Computed values

Task: estimate the DFT (r2SCAN) result for an O atom (bonded to 1 In, 1 Ga and 2 Zn at 1.80 to 2.23 Å) in amorphous InGaZnO4 cooled from the melt at 3 K/ps (quenched sample no. 8, free of defects) (remark: such values missed their lab check; a learned potential made the glass).
Answer: nuclear quadrupole coupling constant C_Q of ¹⁷O -2.64 MHz and η_Q 0.74